amorphous indium gallium zinc oxide with an atomic ratio of In:Ga:Zn = 3:1:1, O vacancy with one H 2.4 Å away (charge 0; as H on metal; the missing O was bonded to 3 In and 1 Ga; the metals nearest to the vacant site are Ga at 1.6 Å, In at 2.3 Å, In at 2.5 Å, In at 3.6 Å and Ga at 3.8 Å) by DFT-HSE06 (remark: not checked against measurements; a learned potential made the glass; it may ionize in a larger cell) -> energy relative to the average of the two neighboring charge states (positive if this form is never stable) 1.27 eV
non-crystalline Ga2O3, O vacancy holding one H (charge 0; as H on metal; the missing O was bonded to 3 Ga; nearest metals Ga at 1.8 Å, Ga at 2.3 Å, Ga at 2.8 Å, Ga at 3.1 Å and Ga at 3.6 Å) by DFT-HSE06 (remark: not checked against measurements; a learned potential made the glass) -> energy relative to the average of the two neighboring charge states (positive if this form is never stable) 1.05 eV
amorphous Ga-Zn oxide (Ga:Zn = 1:1), interstitial H (charge 0; as H on metal; nearest metals Zn at 1.8 Å, Zn at 1.9 Å, Zn at 2.2 Å, Zn at 2.6 Å and Zn at 2.8 Å) by DFT-HSE06 (remark: not checked against measurements; a learned potential made the glass; the structure isn't a minimum in HSE06) -> energy relative to the average of the two neighboring charge states, positive if this configuration is never stable, with only the hydride counted at -1 2.27 eV
underdense amorphous InGaZnO4 of density 5.24 g/cm³, O vacancy (charge +1; the missing O was bonded to 1 In, 2 Ga and 1 Zn; nearest metals Ga at 1.8 Å, Ga at 1.9 Å, In at 2.7 Å, Zn at 2.9 Å and Zn at 3.7 Å) by DFT-HSE06 (remark: not checked against measurements; a learned potential made the glass) -> energy relative to the average of the two neighboring charge states (positive if this form is never stable) 1.93 eV